First-principles data

| formula | space group | functional | remark | E_f [eV/atom] |
|---|---|---|---|---|
| CoPdSi | F4̄3m, No. 216 | HSE06 | doubtful: it includes the strain energy of another functional's geometry | -0.24 |
| Ga₂STe₂ | Cc, No. 9 | r2SCAN | - | -0.55 |
| AgK₅O₂S | P4/mmm, No. 123 | PBEsol | - | -1.02 |
| NiSbSn | F4̄3m, No. 216 | RPA@r²SCAN | - | -0.10 |
| AuNiSb | F-43m | MS1 | - | -0.16 |
| CNSn₂Zr₄ | P3̄m1, No. 164 | r2SCAN | - | -1.07 |
| GaNaO₄Pb | I4̄, No. 82 | LDA | doubtful: it includes the strain energy of another functional's geometry | -1.52 |
| AuInSb | P4/nmm, No. 129 | r2SCAN | - | -0.09 |
| AgGa₂Mo | P4/mmm, No. 123 | LDA | - | -0.02 |
| Li₂Ti | P6/mmm, No. 191 | rSCAN | - | 0.39 |
| MnO₆SeSr₂ | I4/m, No. 87 | vdW-DF2 | not the ground state | -2.19 |
| ordered AlP₀.₄As₀.₆ | I4̄m2, No. 119 | r2SCAN | - | -0.67 |